Y2Au3Zn4Ga in P-4m2, no. 115 | r2SCAN meta-GGA | ρ × λ (worst axis): 18.9 ×10⁻¹⁶ Ω m²
Ca4Zn3Sn in R-3m, no. 166 | r2SCAN meta-GGA | ρ × λ (worst axis): 13.7 ×10⁻¹⁶ Ω m²